First-principles data

| Formula | Symmetry | Case | Functional | Result | experimental value |
|---|---|---|---|---|---|
| ZrTi5N6(100) surface | C2/m, No. 12 | 19.2-Å-thick slab | PBEsol | N(E) within ~0.2 eV of E_F 0.434 states/eV per atom | - |
| LuNi4P2(001) surface | P42/mnm, No. 136 | 5.3-Å-thick slab | PBEsol | average nearest-neighbor distance 2.279 Å; film thickness (nucleus to nucleus) 3.692 Å; min. internuclear distance 2.186 Å | - |
| seifertite (SiO2) | Pbcn | neutral O vacancy, 24-atom cell | PBE | computed max. energy gap near E_F 2.922 eV; computed energy gap between occupied and unoccupied states 2.922 eV | undoped SiO2 (phase not stated): band gap = 9.0 eV (indirect) |
| Zr3CN2(10-10) surface | P-3m1, No. 164 | 8.5-Å-thick slab | optB88-vdW | N(E) within ~0.2 eV of E_F 0.314 states/eV per atom | - |